| formula | functional | remark | rate per path of hopping along the step's foot (25 °C) [s⁻¹] | rate per path of hopping along the step's foot (100 °C) [s⁻¹] | rate per path of hopping along the step's foot (250 °C) [s⁻¹] | rate per path of hopping along the step's foot (400 °C) [s⁻¹] |
|---|---|---|---|---|---|---|
| adsorbed Nb monomer at a type-B step (triangular microfacet) on Pd(111) | transition-state theory on RPBE with PBEsol's prefactor | the same calculation in r2SCAN+rVV10 missed its lab check on barriers; the adatom is metastable, as it's lower once it enters or rearranges the surface; the slab's magnetism may be an artefact; the prefactor is assumed, and may be tenfold off | 7.7e+08 | 4.3e+09 | 3e+10 | 9e+10 |
| a single Sn adatom at an A step (with a square microfacet) of Ru(0001) | transition-state theory on PBEsol | the same calculation in r2SCAN+rVV10 missed its lab check on barriers | 6300 | 350000 | 3.3e+07 | 4.2e+08 |
| adsorbed Au monomer at a type-B step (triangular microfacet) on Ir(111) | transition-state theory on RPBE with r²SCAN+rVV10's prefactor | the same calculation in r2SCAN+rVV10 missed its lab check on barriers | 1.5e+06 | 2.4e+07 | 5.7e+08 | 3.3e+09 |
| Ta adatom at a close-packed Nb(110) step | transition-state theory on RPBE with PBEsol's prefactor | the same calculation in r2SCAN+rVV10 missed its lab check on barriers; the slab's magnetism may be an artefact | 46000 | 1.5e+06 | 8.3e+07 | 7.6e+08 |